DFT-r2SCAN gives the La_Y + Y_La antisite pair in Ir8YLa3 (R3m, no. 160) (charge: 0) a site-exchange energy for two neighboring atoms of -0.17 eV. r²SCAN+rVV10 with HSE06 band edges gives a Cs vacancy in CdErCsTe3 (Cmcm, no. 63) (in the growth that favours it most) a formation energy (EF = Eg/2) of 0.11 eV.